First-principles data

formula  space group  theory  result
Pd7Au  C2/m  PBEsol  mean Pd–neighbor distance (12 nearest neighbors) 2.759 Å; mean Au–neighbor distance (12 nearest neighbors) 2.774 Å
Pt4Pd3Au5  Cm  r²SCAN  mean Pd–neighbor distance (12 nearest neighbors) 2.828 Å; mean Au–neighbor distance (12 nearest neighbors) 2.834 Å
Ti2Pd3  C2/m  PBEsol  mean Pd–neighbor distance (12 nearest neighbors) 2.763 Å
WNiPd3  Cm  r²SCAN  mean Pd–neighbor distance (12 nearest neighbors) 2.717 Å; mean Ni–neighbor distance (12 nearest neighbors) 2.700 Å